| Formula | Space group | System | Functional | Formation enthalpy [eV per atom] |
|---|---|---|---|---|
| VCu₂₃O₂₄ | No. 2 | - | r2SCAN+U | -0.85 |
| ScSbO₄ | No. 65 | - | HSE | -2.41 |
| ZrLa₂O₅ | No. 15 | no spin | r²SCAN | -3.73 |
| LuPdGa2 | Cmcm | - | GGA-PBEsol | -0.81 |